We ran DD-RSH-CAM on a chromium-for-germanium substitution (Cr_Ge) in BaAg2GeSe4 (space group I222, orthorhombic) (remark: further charges may be stable) and found that its transition level above valence band (-1/-2) is 0.59 eV and its transition level below conduction band (-1/-2) is 0.73 eV.